At the PET-OMAD-S (machine-learned potential) level, a (100)-oriented surface of YNiGe3 in Cmmm (slab thickness = 4.0 Å) shows a surface energy of 1.27 J/m².
According to HSE, a (001)-oriented surface of scheelite-type LiBiF4 (slab thickness = 5.6 Å) has a mean distance to the nearest neighbour of 1.971 Å, a distance between the film's outermost nuclei of 4.499 Å and a shortest distance between two atoms of 1.872 Å.
At the DFT-LDA level, SrCaNCl in R3m (remark: doubtful: it includes the strain energy of another functional's geometry) shows a formation energy of -1.76 eV per atom.
At the HISS level, a (11-20)-oriented surface of Au5In2Sb2 in P-3m1 (slab thickness = 6.1 Å) shows a density of states within about 0.2 eV of the Fermi level of 0.301 states/eV per atom.
At the r²SCAN level, ordered Hf0.625Zr0.375N in P2/m shows a density of states within about 0.4 eV of the Fermi level of 0.281 states/eV per atom.
At the GGA-PBEsol level, Sn7GeSi6 in R3m (remark: doubtful: it relaxed to a cell whose proportions differ from the given one's by over 8%) shows a density of states within about 0.4 eV of the Fermi level of 0.183 states/eV per atom.
According to HSE, a (10-10)-oriented surface of Sr2Au3Ga6 in P-62m (slab thickness = 20.3 Å) has a work function of 3.40 eV.
At the GGA-PBEsol level, Fe incorporated on the Ru sublattice in TaRuRhNi in Pmmm (1 in every 8 substituted) shows a density of states within about 0.4 eV of the Fermi level of 0.810 states/eV per atom, a spin polarisation near the Fermi level of -3.71 %, a net spin moment of the cell of 3.227 μB and a largest spin moment on one atom of 2.118 μB.
At the GGA-PBEsol level, a (010)-oriented surface of NiAuZn3 in P2_1/m (slab thickness = 5.5 Å) shows a surface energy of 1.47 J/m².
According to DFT-LDA, a (100)-oriented surface of VNi3 in Pmmn (slab thickness = 8.1 Å) has a work function of 5.26 eV.
According to r²SCAN, a (010)-oriented surface of HfGa2 in Cmmm (slab thickness = 12.7 Å) has a mean distance to the nearest neighbour of 2.763 Å, a distance between the film's outermost nuclei of 10.83 Å and a shortest distance between two atoms of 2.718 Å.
According to r²SCAN-L, CuAgZnSnS4 in P2_1 (remark: doubtful: it includes the strain energy of another functional's geometry) has a formation energy of -0.48 eV per atom.